Computed values

Crystal & Symmetry & Case & Functional & Remark & Result \\
\hline
clean W(110) & - & reaction MoCp2H2 → C10H11Mo* + H* (by C-H scission; MoCp2H2 = bis(cyclopentadienyl)dihydridomolybdenum) at a full inhibitor layer of (dimethylamino)trimethylsilane (bound by SiMe3(NMe2) → SiC5H14N* + ½ H2; 2.0 per nm²), slab cell with a surface area of 1.48 nm² & r2SCAN+rVV10 & not checked against measurements; other bonds change too; the inhibitors move aside, over an unknown barrier & ΔE$_r$ for forming the adsorbed products from the non-interacting reactants -3.31 eV \\
amorphous TiO2 with 4.1 OH per nm² & - & reaction Hf(OiPr)4 → Hf(OiPr)3* + OiPr* (Hf(OiPr)4 = tetraisopropoxohafnium), 1.46 nm² cell & rev-vdW-DF2//r2SCAN+rVV10 & r2SCAN+rVV10 missed its lab check on barriers; a lower path may exist; one patch of a glass that a learned potential made & activation energy from the adsorbed state 0.72 eV; transition-state energy referenced to the reactants at infinite separation -1.74 eV \\
bare Mo(110) & - & bis(ethylbenzene)molybdenum adsorbed on a full inhibitor layer of (dimethylamino)trimethylsilane (bound by SiMe3(NMe2) → SiC5H14N* + ½ H2; 2.0 per nm²), less one molecule per cell,, 1.54 nm² cell, gas at 10 Pa & transition-state theory on optB88-vdW//r2SCAN+rVV10 & not checked against measurements; a structure isn't fully relaxed; with estimated vibrations & log10 θ$_{mol}$,eq (fractional, non-reactive) at 250 °C 0.0 \\
the reaction CNH2* → CNH* + H* on Al/Co-terminated CoAl(110) & - & - & rev-vdW-DF2 & - & r(N···H) of the scissile bond in the transition structure 1.40 Å; magnitude of the TS imaginary frequency with the slab atoms held fixed 1204 cm^-1; q$_{Bader}$(ads) at the TS -0.76 e; zero-point vibrational energy correction to the forward reaction barrier -0.20 eV \\
a-Si$_3$N$_4$ surface bearing 4.3 NH$_2$ groups and 4.3 NH groups per nm² & - & reaction Ru(dmbd)(CO)3 → RuC9H10O3(NH2)* (in which the surface's Si-N bond parts, with what it took from the surface in brackets; Ru(dmbd)(CO)3 = tricarbonyl(2,3-dimethylbutadiene)ruthenium) at a full inhibitor layer of acetylacetone (enol) (bound by Hacac + NH2* → C5H7O2* + NH3; 3.4 per nm²), 1.16 nm² supercell, gas pressure 10 Pa & transition-state theory on r2SCAN+rVV10 & not checked against measurements; from a constrained structure, not a true saddle; its edge-sharing tetrahedra may be unusually reactive; one patch of a glass that a learned potential made; other bonds change too; the slab has a lower form; with estimated vibrations & log10(A / s⁻¹) for the reaction from the adsorbed state at 250 °C 11.3; log10 of the rate constant from the adsorbed state in s⁻¹ at 250 °C -26.7 \\
interstitial B at the coincidence interface of C54 TiSi2(001) with Si-terminated 3C-SiC(111) & - & 0.59 nm² per solute atom, 3:7 coincidence of surface unit cells, 10.7° in-plane rotation, strain in SiC of 1.6% and 1%, a-axis shortest and c-axis longest & DFT-PBEsol & the same calculation in r2SCAN missed its lab check; an idealized interface, with no sites tried inside the SiC; a lower, rearranged form isn't counted & Rice-Wang change in cleavage work per impurity atom (negative when embrittling), impurity left on the TiSi$_2$ side of the cleaved interface -0.20 eV \\
TiF4 adsorbed on Al-terminated γ-TiAl(110) & - & - & rev-vdW-DF2 & - & change in zero-point energy upon adsorption 0.01 eV; q$_{Bader}$(ads) -2.13 e; adsorption-induced work function change at a coverage of one adsorbate per 1.37 nm² 0.26 eV; top harmonic vibrational frequency of the adsorbed species 471 cm^-1 \\
ZrSiO4 & I41/amd & vacancy of O, charge -1, spin 1/2, about Cs symmetry, nucleus: Si with 3 O at 1.68 to 1.69 Å, 3.25 Å from the atom with the most spin & PBEsol on HSE06 geometries & - & spin density integrated over the atom's Voronoi cell 0.044 electrons \\